1. monoclinic Fe2TeSeS2 (Pm), superlattice, 2/2 stacking: DFT (PBE) (remark: doubtful: it includes the strain energy of another functional's geometry) heat of formation -0.32 eV per atom